Calculated properties

trigonal In<sub>5</sub>AlN<sub>6</sub> in No. 156, neutral In monovacancy (site 1 of 5), 36-site supercell by r2SCANh+D4 -> net spin magnetisation per cell 3 μB, highest spin moment of any atom 0.647 μB
rhombohedral CsPt<sub>2</sub>Se<sub>3</sub> in No. 166 by DFT (PBEsol) (remark: doubtful) -> static relative permittivity 12
monoclinic ordered Ge<sub>0.5</sub>Si<sub>0.5</sub>O<sub>2</sub> in No. 5, N-for-O substitution (site 2 of 5), 1 of 24 replaced by DFT (PBEsol) -> net spin magnetisation per cell 1 μB, highest spin moment of any atom 0.320 μB
trigonal GaAl<sub>2</sub>As<sub>2</sub>P in No. 156 by DFT (r2SCAN) -> calculated largest gap near E<sub>F</sub> 1.618 eV, calculated occupied-unoccupied gap 1.618 eV